According to DFT (r2SCAN), a free-standing [010] nanowire (d = 0.57 nm) of Ni₂Si (Pnma) (Ni₆Si₃ per period, 9 atoms in total) (remark: not checked against measurements) has an E − E_bulk per atom at 0 K of 1.123 eV/atom and an excess energy normalized by the nominal surface area at 0 K of 2.42 J/m2.
At the transition-state theory on ωB97M-V//r2SCAN+rVV10 with a CCSD(T) cluster correction level, the reaction O-Si(SiCl3)Cl2* + H2O → O-Si(SiCl3)Cl(OH)* + HCl (co-reactant's ligand exchange; following O-H* + Si2Cl6 → O-Si(SiCl3)Cl2* + HCl; the grafted Si is bonded to one O of the surface; SiCl3 = trichlorosilyl) on OH-covered a-SiO₂ with 4.1 OH nm⁻² (surface cell area 1.45 nm²) (remark: r2SCAN+rVV10 missed its lab check on barriers; a higher saddle may lie on the way; one patch of a glass that a learned potential made) shows a log10 r (r in s⁻¹ per free site), from the gas phase at 1 Torr and 100 °C of -3.0, a log10 r (r in s⁻¹ per free site), from the gas phase at 1 Torr and 200 °C of -2.2, a log10 r (r in s⁻¹ per free site), from the gas phase at 1 Torr and 300 °C of -1.7, a log10 r (r in s⁻¹ per free site), from the gas phase at 1 Torr and 400 °C of -1.3, a log10 k (s⁻¹) for barrier crossing from the adsorbed state, 100 °C of 1.8 and a log10 k (s⁻¹) for barrier crossing from the adsorbed state, 200 °C of 3.7.
According to r2SCAN-D4//ωB97X-D3(BJ), gaseous Nb(O)Me3 (name: trimethyloxoniobium) (remark: not checked against measurements) has a vertical IE of 9.63 eV, an AIE of 9.05 eV, an electron affinity at the fixed neutral geometry of 0.07 eV, an adiabatic electron affinity of 0.50 eV and a vertical electron detachment energy of the anion of 0.96 eV.
According to LAK with a full core hole on r2SCAN geometries, an O atom (of a hydroxyl; neighbours In at 2.23 Å (which has 6 O), In at 2.28 Å (6 O), In at 2.29 Å (6 O); H at 0.986 Å; 0.99 Å from the defect) at interstitial H (charge +1; as a hydroxyl; nearest metals In at 2.9 Å, In at 2.9 Å, In at 2.9 Å, In at 3.1 Å and In at 3.1 Å) in In₂O₃ with an amorphous structure (broadened by 1 eV, energy scale aligned to the experimental peak of ZnO) (remark: such values missed their lab check; a learned potential made the glass) has an onset energy of the oxygen K-edge NEXAFS spectrum at the 0.25 Mb level of 533.52 eV, an E_centroid (O K-edge XAS, 528–548 eV) of 539.04 eV and an O K-edge NEXAFS peak energy (sole peak) of 538.1 eV.